1. rhombohedral Ge2Li2RaZn2 (R-3m, no. 166): r2SCAN distance between the nearest zinc and germanium atoms 2.54 Å, distance between the nearest lithium and zinc atoms 2.73 Å, distance between the nearest radium and germanium atoms 3.54 Å
2. cubic BaCeFeO6Sr (F-43m, no. 216): r2SCAN+U distance between the nearest iron and oxygen atoms 1.95 Å, distance between the nearest cerium and oxygen atoms 2.19 Å, distance between the nearest barium and oxygen atoms 2.94 Å, distance between the nearest strontium and oxygen atoms 2.94 Å